{"formula": "short-circuited IrO2(100)/Hf0.5Zr0.5O2(001)/IrO2(100) capacitor with a polar Pca2_1 film and O-terminated electrodes", "case": "8 cation planes thick, ordered alloy, rutile IrO2 strained to fit the film, abrupt single-domain model, polarization counted from cubic fluorite, with 1/2 O removed for each outermost cation at its top interface, polarized toward the top interface, at the interface that the polarization points toward", "xc": "r2SCAN+rVV10", "remark": "not checked against measurements; an electrode reconstructed; the film became distorted at an interface; the film reconstructed here", "areal density of contacts between zirconium in the film and iridium in the electrode [per nm²]": 7.6, "d_min(Zr_film–Ir_electrode) [Å]": 2.78, "avg. contact length, film Zr to electrode Ir [Å]": 3.19}